Within transition-state theory on optB88-vdW//r2SCAN+rVV10, the reaction [C4H9S]* + MoCl5 → Cl* + [C4H9S]MoCl4 at a full inhibitor layer of butanethiol (bound by BuSH → C4H9S* + H*; 0.7 per nm²) on dehydrated surface of amorphous SiO$_{2}$ bearing strained, exposed Si centers and 1.4 free OH groups per square nanometer (1.45 nm² supercell, gas pressure 10 Pa) (remark: not checked against measurements; an unconfirmed saddle; one patch of a glass that a learned potential made; the slab has a lower form; with estimated vibrations) is found to have a Arrhenius activation energy of the reaction from the adsorbed state (400 °C) of 0.98 eV, a log10 of the rate constant of the reaction from the adsorbed state in s⁻¹ (400 °C) of 5.9, a log10 of the reverse rate constant in s⁻¹ (400 °C) of 5.6 and a log10 of the reaction probability per collision (400 °C) of -5.8.